DFT results

[PBEsol] InAl2P2Sb [I-4m2]: stiffness matrix element C13 = 51.34 GPa, stiffness matrix element C33 = 98.13 GPa, stiffness matrix element C44 = 44.57 GPa, VRH Poisson's ratio = 0.279, estimated Vickers hardness (empirical correlation) = 5.248 GPa, aggregate compressional wave velocity VP = 5.373 km s⁻¹
[rVV10] MnGe₂I₆ [#12] (remark: without LO-TO splitting): highest Γ-point phonon frequency = 165 cm⁻¹
[DD-RSH-CAM] ordered In₀.₅Sc₀.₅BN₂ [#121], on the lattice of InGaB2N4: calculated energy gap = 3.63 eV
[N12] GaAlN2 [R3m], at 6 GPa: calculated Eg^dir = 3.206 eV